Computed values

CaHfN2 (space group R-3m) by DFT (r2SCAN) => crystallographic density D_x 7.89 g/cc, formation energy with respect to competing phases -187 meV per atom, E_coh 6.35 eV/atom
Li2CuGeS4 (space group I-42m) by DFT (r2SCAN) => crystallographic density D_x 2.97 g/cc, formation energy with respect to competing phases 76 meV per atom, E_coh 3.62 eV/atom
KCuHfTeSe2 (space group Cmcm) by r2SCAN+rVV10 => crystallographic density D_x 6.05 g/cc, formation energy with respect to competing phases 19 meV per atom, E_coh 4.42 eV/atom
Sc2HfFe5Co (space group R-3m) by DFT (r2SCAN) => crystallographic density D_x 7.72 g/cc, formation energy with respect to competing phases 13 meV per atom, E_coh 4.96 eV/atom, total DOS at the Fermi energy 0.41 per eV per atom
Cd(OH)F (space group P2_12_12_1) by DFT (r2SCAN) => crystallographic density D_x 5.37 g/cc, formation energy with respect to competing phases -37 meV per atom, E_coh 3.48 eV/atom
Cu4Te2SeCl (space group I-42m) by r2SCAN+rVV10 => crystallographic density D_x 5.93 g/cc, formation energy with respect to competing phases 34 meV per atom, E_coh 3.41 eV/atom, total DOS at the Fermi energy 0.44 per eV per atom
Er4BiSb3 (space group Pm-3m) by DFT (r2SCAN) => crystallographic density D_x 8.81 g/cc, formation energy with respect to competing phases 3 meV per atom, total DOS at the Fermi energy 0.10 per eV per atom
Sr10Sb2Te7 (space group R-3m) by r2SCAN+rVV10 => crystallographic density D_x 4.64 g/cc, formation energy with respect to competing phases 64 meV per atom, E_coh 4.02 eV/atom